Simulation summary

| Compound | Symmetry | Case | Method | Remark | CBM effective mass [m0] | experimental value |
|---|---|---|---|---|---|---|
| 2H-WSe2 | P63/mmc | +2% uniaxial strain along [1-100], other dimensions held | optB88-vdW | doubtful | 0.51 | - |
| monoclinic Mg3GeO4 | Cm | - | vdW-DF2 | - | 0.47 | - |
| monoclinic BaO6BrCl | Cc | (010) plane strained biaxially by +0.8% | GGA-PBEsol | doubtful | 1.76 | - |
| sphalerite (ZnS) | - | (001) plane strained biaxially by +2.4% | GGA-PBEsol | - | 0.16 | unstrained ZnS (zincblende, F-43m): electron mass 0.3 m_e (298 K) |
| chalcopyrite BeSiN2 | - | ε_[001] = +0.8%, uniaxial | GGA-PBE | doubtful | 0.38 | - |
| alpha-TeVO4 | P21/c | +4.5% uniaxial strain along [100] | GGA-PBE | doubtful | 2.14 | - |
| CsCl-type RbCl | - | (110) plane strained biaxially by -1% | GGA-PBE | - | 0.37 | unstrained RbCl (Fm-3m): electron mass 1.03 m_e (polaron mass, cyclotron resonance) |
| monoclinic W2Mo2SSe7 | Pm | - | GFN1-xTB (tight binding) | doubtful: it relaxed to a cell whose proportions differ from the given one's by over 8% | 0.79 | - |
| InGaS2 | - | sheet | GGA-PBEsol | - | 0.21 | - |
| rhombohedral Sn3ZnO4 | R3m | - | LDA | - | 0.63 | - |
| Cu4ICl3 | P-43m | -1% biaxial strain in the (111) plane | GFN1-xTB (tight binding) | - | 0.34 | - |
| monoclinic NaLiY2Se4 | Cm | in the unit cell of NaLiY2S4 | mBJ | - | 0.45 | - |
| monoclinic MgCdPb2O4 | Pm | shear strain of +5.4% between the [001] and [010] directions | PW91 | - | 0.60 | - |
| monoclinic Pb4SSe2Te | Cm | - | GGA-PBEsol | doubtful | 0.11 | - |
| tetragonal SnSi3O8 | P-4 | - | LDA | - | 2.59 | - |
| La3Si2N3O4 | Immm | +1.5% biaxial strain in the (001) plane | revTPSS | - | 0.48 | - |